Calculated properties

r2SCAN+rVV10 gives a tetragonal NbGa₃(112)/cubic ZnS(110) stack, fit 2 (remark: this method failed a lab check: work of separation) a work of separation of 0.909 J/m².